- a-Sn-Zn-O (Sn:Zn = 1:2) containing an H_i defect, realization no. 5 of the 154-atom cell: r2SCAN meta-GGA (remark: a learned potential made the glass; not checked against measurements) average site energy over all O sites, referenced to the lowest-energy configuration found, q = +1 0.72 eV, standard deviation of the O-site energies, all sites, +1 charge state 0.35 eV